Simulation summary

With OFR2, we obtain for Si substituting for Al (site 5 of 6) in InGaAl6N8 (space group P3m1) (16.7% Si) (remark: doubtful) a net μ_spin per cell of 0.358 μ_B and a largest atomic spin magnetic moment of 0.096 μ_B. With DSH, we obtain for a neutral missing cadmium atom in CaCdPH (space group P6_3mc, No. 186) (32-atom simulation cell) (remark: doubtful: the moment doesn't fit the electron count, so bands are partly filled on this k-mesh) a net μ_spin per cell of 0.999 μ_B and a largest atomic spin magnetic moment of 0.188 μ_B.